Simulation summary

| Compound | Space group | Case | Theory | Electron affinity [eV] |
|---|---|---|---|---|
| Fr$_3$FeF$_6$(110) surface | Fm-3m | 10.1 Å slab | sX-LDA | 2.10 |
| ScAg2InO4 | P-3m1 | (10-10) surface, 8.4 Å film | HSE12s | 3.97 |